Simulation summary

Compound; System; Theory; Remark; Zero-point vibrational energy (ZPVE) correction to the forward barrier height, with H [eV]; ΔE_ZPE‡ (forward, D) [eV]; Zero-point shift of the backward barrier, protium [eV]; Zero-point correction to the reverse barrier with deuterium [eV]; ΔE_ZPE (reaction, H) [eV]; ZPE correction to ΔE_rxn with D in place of H [eV]
interfacial Si dangling bond with two Si and one Ge neighbours at SiO₂ on Si₀.₇₅Ge₀.₂₅(110) coherently strained to Si; 0.8 Å into the Si0.75Ge0.25 from interface 2, total charge 0, reaction: Si• + HF → Si-F + H; r2SCAN; "one path at one site in one model; the released atom ends up bonded, not free; only H's modes are counted; not checked against measurements"; -0.221; -0.156; -0.087; -0.062; -0.134; -0.095